{"compound": "Na4HgIn3", "space_group": "P-4m2", "method": "DFT-r2SCAN", "magnetic moment [Bohr magnetons per atom]": 0.0}